Crystal & Theory & Remark & Result \\
\hline
Pna2$_{1}$ MgGeN$_{2}$(010) with a F$\bar{4}$3m GaAs(110) overlayer & r²SCAN+rVV10 & - & separation work 1.20 J/m2; closest atomic contact across the interface 1.90 Å; potential step due to the interface dipole 0.510 eV \\
CdTe/Zn0.1875Cd0.25Mg0.5625Te on CdTe(001) & HSE06 + spin-orbit coupling & - & CBO (second layer relative to the first layer) 0.584 eV; VBO (first layer relative to the second layer) 0.307 eV; calculated band gap of the first layer 1.27 eV; calculated band gap of the second layer 2.16 eV \\
F-43m ZnTe(110) on Pnma SrCaSi(100) & r²SCAN+rVV10 with HSE06 band edges & - & VBO (film relative to the substrate) -0.516 eV; CBO (film relative to the substrate) 0.676 eV \\
Fm$\bar{3}$m CaS(100)/P4/nmm LaSF(001) interface, fit 2 & r²SCAN+rVV10 with HSE06 band edges & - & VBO (film relative to the substrate) 1.20 eV; CBO (film relative to the substrate) 2.24 eV \\
Pnma PtSi(101) on I4/mcm CuAl2(110) & r²SCAN+rVV10 & - & separation work 2.66 J/m2; closest atomic contact across the interface 2.45 Å; ΔΦ (film relative to the substrate) 0.550 eV \\
1L-ZrSSe/1L-WSi$_{2}$N$_{4}$ & r²SCAN+rVV10 & - & interlayer binding energy 16.7 meV Å⁻²; interlayer spacing 3.38 Å; interface dipole barrier 0.140 eV \\
Cd electrode on amorphous HfSiO$_{4}$ & r²SCAN with HSE06 band edges & a learned potential made the glass; doubtful & p-type Schottky barrier height 4.74 eV \\
Fm-3m BaF2(111) on P43212 SiO2(100) & r²SCAN+rVV10 with HSE06 band edges & - & VBO (film relative to the substrate) -0.606 eV; CBO (film relative to the substrate) 0.638 eV \\